DFT results

* LiFeO2 (R-3m), (11-20) surface, 8.4 Å film: DFT-r2SCAN net spin moment 1.1 Bohr magnetons per atom
* Sc5InN6 (C2/m, #12): DFT-PBE formation energy from the elements -1.5 eV atom⁻¹
* Ni3Zn2Sn2 (C2/m), (001) surface, 4.7 Å film: PET-OMat-S (machine-learned potential) surface energy per unit area 0.9 J m⁻²
* In2CS (P3m1), (11-20) surface, 7.6 Å film: HSE06+D4 valence band maximum below the vacuum level 5.3 eV